ωB97X-D3(BJ) run on oxidative addition reaction RhCl3 + Cl2 → RhCl5 in the gas phase (remark: a ground state's spin is unsure) finished: Hirshfeld charge on the Rh in the first reactant = 0.47 e
ωB97X-D3(BJ) run on the gas-phase oxidative addition Rh(EtCp)(CO) + HI → RhH(EtCp)I(CO) finished: Hirshfeld charge on the Rh in the first reactant = 0.21 e, I-H distance (reacting bond in the second reactant) = 1.61 Å, I-H Mayer bond order (reacting bond in the second reactant) = 0.99, Hirshfeld charge on the I in the second reactant = -0.06 e